Computed values

InGaZnO4 (amorphous, low density, 4.75 g/cm³), H atom (neighbours Zn at 1.57 Å (which has 3 O); nearest O at 2.65 and 2.70 Å) with the most spin in its sphere at interstitial H (charge 0; as H on metal; nearest metals Zn at 1.6 Å, Ga at 3.5 Å, Ga at 4.1 Å, Ga at 4.2 Å and In at 4.4 Å) by LAK on r2SCAN geometries (remark: a learned potential made the glass; this form is never the stable one in HSE06) => s-projected atomic spin population (PAW sphere) 0.172 electrons
bare Ru(0001), band of the bend of CH bonded to two C and Ru (mixed with the C-C stretch of CH bonded to two C and Ru; the 2nd highest in wavenumber of 7 such; one mode per cell) at the reacting site after the step aniline → NHPh* + H* (aniline dissociates at a bond to H), 1.0 nm² cell by rev-vdW-DF2 (remark: not checked against measurements; the product may have lower forms) => integrated IR absorption intensity per cell, polarised along the surface normal 0.0 km/mol
gaseous CoI⁻, quartet, anion of: cobalt monoiodide by ωB97X-D3(BJ) (remark: a ground state's spin is unsure) => Hirshfeld charge on Co -0.48 e, Hirshfeld charge on I -0.52 e, Hirshfeld atomic spin population of cobalt 2.89, Hirshfeld atomic spin population of iodine 0.11
amorphous SiO2 surface with an OH density of 4.1 nm⁻², (cyclopentadienyl)trimethoxohafnium adsorbed on a full inhibitor layer of bis(dimethylamino)dimethylsilane (bound by SiMe2(NMe2)2 + H* → SiC4H12N* + C2H7N; 2.1 per nm²), less one molecule per cell,, in-plane cell area 1.45 nm², pressure of the gas 10 Pa by transition-state theory on HSE06-D3(BJ)//r2SCAN+rVV10 (remark: not checked against measurements; one patch of a glass that a learned potential made; the reference layer relaxed to a lower form; the slab has a lower form; with estimated vibrations) => log10 θ_eq of the intact molecule at 250 °C, neglecting reactions -6.1
SnO2 (P42/mnm) with Cl on 1.04% of the O sites (5.7×10²⁰ cm⁻³), periodic array of neutral dopants, at the undoped r2SCAN lattice, site symmetry mm2, no spin-orbit coupling by DFT (r2SCAN) (remark: the same calculation in HSE06 missed its lab check; another form is close in energy, and other methods may prefer it) => electron optical mass parallel to c for the rigid-band host at equal carrier concentration 0.303 m0, m_opt,⊥c (undoped host, RBA, matched electron concentration) 0.369 m0
bare AlN(10-10), etch step *AlCl2 + Cl2(g) → *AlCl2-Cl + Cl (on 1 Al and 1 N) (Cl2 splitting its Cl-Cl bond; once the site has reacted with 2 Cl2), 0.93 nm² cell by ωB97M-V//r2SCAN+rVV10 (remark: not checked against measurements; other bonds change too; the product is barely a minimum; the product isn't quite the equation's) => reaction energy relative to the separated reactants -3.20 eV
Si (silicon), Al_Si–S_Si complex, charge 0, spin 1/2, about Cs symmetry, nucleus: Si with 4 Si at 2.35 to 2.36 Å, 5.78 Å from the atom with the most spin by hybrid DFT (HSE06) => spin-up minus spin-down electron count in the atom's Voronoi cell 0.015 electrons, s-projected spin magnetization within the atom's PAW sphere 0.003 electrons, p-projected spin magnetization within the atom's PAW sphere 0.004 electrons
SiH4* + Cl* → SiH3* + HCl* on Rh(111) (4.0 Cl/nm² precoverage), simulation cell of 1.01 nm² in the surface plane by optB88-vdW//rev-vdW-DF2 (remark: the same calculation in rev-vdW-DF2 missed its lab check on clean surfaces' barriers; an adsorbed state may be short-lived; it may split as it lands; the saddle has no imaginary mode on a rigid slab; a lower path, on which other bonds change too, may exist; DFT didn't follow the whole path) => ΔE‡ from the separately adsorbed reactants 0.18 eV
T-phase (P42/nmc) Hf0.5Zr0.5O2 (110) film with 6 layers of metal ions and vacuum on both sides, Miller indices referred to a 3.6 × 3.6 × 5.2 Å cell, alternating Hf and Zr planes, under -3% biaxial strain, clean surfaces by r2SCAN+rVV10 (remark: not checked against measurements; it may have no barrier to the lower form; only metastable) => average cation Bader charge in cation layer 1 from the surface (averaged over both surfaces) 2.59 e, average cation Bader charge in cation layer 2 from the surface (averaged over both surfaces) 2.67 e, average cation Bader charge in cation layer 3 from the surface (averaged over both surfaces) 2.67 e
a-Si3N4 with 4.3 NH2/nm² and 4.3 NH/nm², tricarbonyl(trimethylenemethane)ruthenium adsorbed on a full inhibitor layer of acetic acid (bound by AcOH + NH2* → C2H3O2* + NH3; 4.3 per nm²), lateral cell area: 1.16 nm² by transition-state theory on HSE06-D3(BJ)//r2SCAN+rVV10 (remark: not checked against measurements; one patch of a glass that a learned potential made; the slab has a lower form; with estimated vibrations) => Arrhenius E_a for molecular desorption at 250 °C 0.56 eV, log10 of the first-order rate constant for molecular desorption in s⁻¹ at 150 °C 10.9, log10 of the first-order rate constant for molecular desorption in s⁻¹ at 250 °C 12.2, log10 of the first-order rate constant for molecular desorption in s⁻¹ at 350 °C 13.0
α-aluminum oxide [#167], C_Al–V_O complex, charge 0, spin 1/2, about C1 symmetry, nucleus: Al with 5 O at 1.85 to 2.00 Å and 1 C at 2.23 Å, 2.23 Å from the atom with the most spin by hybrid DFT (HSE06) (remark: this charge is never the stable one; the sign means little, as η is near 1) => ²⁷Al nuclear quadrupole coupling constant (NQCC) -4.08 MHz, electric field gradient asymmetry parameter 0.92
aqueous conversion of [Cu(CH5N)(H2O)3]⁺ (roughly seesaw, singlet, ligand bound by 1 amine N) to [Cu(CH5N)(H2O)]⁺ (linear, singlet, ligand bound by 1 amine N), balanced by liquid water; ligand, in any protonation state: methylamine by LC-ωPBE-D3(BJ)/SMD//B3LYP-D4 with no outer waters (remark: not checked against measurements) => ΔG°(25 °C) -17.3 kJ/mol
a free-standing (0001) film of 4 cation layers cut from wurtzite (P63mc) ZnO, 2×2 cell, with 2 × (F⁻ added on the positive face and H⁺ added on the negative face) per 36 Å² cell by r2SCAN+rVV10 (remark: not checked against measurements) => mean Bader charge of the cations in cation layer 1 from the face the polarization points toward 1.32 e, mean Bader charge of the cations in cation layer 2 from the face the polarization points toward 1.27 e, mean Bader charge of the cations in cation layer 3 from the face the polarization points toward 1.27 e, mean Bader charge of the cations in cation layer 4 from the face the polarization points toward 1.26 e
gas-phase addition pathway from MoO2Br2 + NH3 to Mo(NH2O)(OH)Br2 by CCSD(T)//ωB97X-D3(BJ) (remark: not checked against measurements) => enthalpy change from reactants to products at 298 K 220.7 kJ/mol
unmodified gold (111), ordered monolayer of the thiol C10H5F17S (R-SH → RS* + ½ H2, R = 1H,1H,2H,2H-perfluorodecyl), molecular coverage 2.75 nm⁻², 1 per periodic cell by optB88-vdW on rev-vdW-DF2 geometries (remark: not checked against measurements; noisy by about 0.05 eV; without the herringbone reconstruction) => φ (uncoated substrate) 5.49 eV
aqueous half-reaction [Fe(OH)2(H2O)4]⁺ + e⁻ ⇌ [Fe(OH)2(H2O)3] + H2O by r2SCAN-D4/SMD//B3LYP-D4 with no outer waters and a literature proton hydration energy (remark: the same calculation in ωB97M-V/SMD missed its lab check; the method's mean absolute error on like measurements is 0.26 V) => standard half-cell reduction potential versus SHE -0.32 V